Simulation summary

Compound & System & Method & Remark & ΔS of reaction at 1 bar and 298 K [J/(mol K)] & Zero-point energy correction to the reaction enthalpy [kJ mol⁻¹] \\
\hline
gas-phase oxidative addition Pt(CH3)2(cod) + HCl → PtH(CH3)2(cod)Cl & cod: 1,5-cyclooctadiene & ωB97X-D3(BJ) & a species has a lower, rearranged form; the path may end in a higher isomer of the product & -143.3 & 15.9 \\